DFT-r2SCAN run on (101̄1)-oriented alpha-Ti surface in P6₃/mmc finished: adsorption energy of F by r2SCAN = -3.161 eV
r2SCANh run on Cu₁₆PbSi₇Se₁₆S₈ in Pm finished: volume = 20 Å³/atom
r2SCAN+rVV10 run on zinc-blende InP, B in an interstitial position (Bᵢ) finished: volume that one added B atom takes up = 20.2 Å³, change of the cell's net moment with one B atom added = 0.93 μB
DFT-r2SCAN run on HfGd₂N₃ in C2/m finished: bulk modulus = 196 GPa
an optimally tuned hybrid (PBE-based, with a spin-orbit correction) run on β-MoMgO₄ finished: computed excess of the least direct gap over the band gap, by the optimally tuned hybrid = 0.04 eV
the single-layer tool (HSE06, on r2SCAN+rVV10's structure) run on BiSb₃Te₆ in R3̄m finished: band gap of a free layer in HSE06 = 1.17 eV
r2SCAN+rVV10 run on Sc5Sb2 in Cmcm finished: shear modulus = 45 GPa, Young's modulus = 112 GPa
DFT-r2SCAN run on Ir₅Mn in P2/m finished: bulk modulus = 313 GPa
DFT-r2SCAN run on Ti₈C₃N₂ in C2/m, Si in an interstitial position (Siᵢ) (remark: with one N atom pushed out of its site, with the framework broken) finished: binding energy of one added Si atom = -1.59 eV
DFT-r2SCAN run on zircon-type ScAsO4 in I41/amd finished: electronic permittivity by r2SCAN = 3.84
DFT-r2SCAN run on RhAcSr in Pmmn, neutral Sr vacancy (VSr) finished: change of the net moment by a vacancy = 0.00 μB
r2SCAN+rVV10 run on SnTiO₄ in P4̄2₁m finished: binding energy of a hydrogen-like acceptor = 13.1 meV, orbital radius of a hydrogen-like acceptor = 10.1 Å, binding energy of a hydrogen-like donor = 10.9 meV, orbital radius of a hydrogen-like donor = 12.0 Å, static permittivity that screens a point charge = 55.4
r2SCAN+rVV10 run on HoAsSe in Pnma finished: density = 8.12 g/cm³, energy above competing phases = -63 meV/atom, states at Fermi level = 0.01 per eV per atom
r2SCAN+rVV10 run on In₅As₃Se₃ in Pmm2, neutral In vacancy (VIn) (remark: unsure) finished: change of the net moment by a vacancy = 0.00 μB
DFT-r2SCAN run on chalcopyrite GaLiTe₂ in I4̄2d, neutral Ga vacancy (VGa), in the gallium-rich limit finished: formation energy = 3.2 eV
DFT (LDA) run on V₂Ti₂AlN₃ in P6₃/mmc finished: repulsion by spin fluctuations μₛ = 0.64